Calculated properties

According to r²SCAN on r²SCAN+rVV10 geometries, a vacuum-separated Hf0.5Zr0.5O2 (001) slab containing 2 cation planes and constructed from the non-centrosymmetric orthorhombic structure (space group Pca2_1) (P ∥ c, alt. Hf/Zr planes, F⁻ ads. on (+) face, O swapped for F on (−) face, 1 each per 26 Å²) (remark: not checked against measurements) has an energy of the crystal that it was cut from relative to the bulk monoclinic (P21/c) phase of 55.3 meV per cation.
At the HSE06 on r²SCAN+rVV10 geometries level, a freestanding ZrO2 membrane with (111) faces and 2 cation layers, derived from the cubic Fm-3m polymorph (no adsorbates, symmetry imposed) (remark: not checked against measurements) shows an energy of the crystal that it was cut from relative to the bulk monoclinic (P21/c) phase of 169.9 meV per cation.
According to one-shot HSE06 on r²SCAN+rVV10 orbitals and geometries, a substrate-free HfO2 film 8 cation layers thick, cut parallel to the (112) plane of the tetragonal P42/nmc crystal (Miller indices referred to a 3.6 × 3.6 × 5.2 Å cell, 3 NH3 adsorbed per 36 Å² surface cell on each side) (remark: not checked against measurements) has an energy of the crystal that it was cut from relative to the bulk monoclinic (P21/c) phase of 155.5 meV per cation.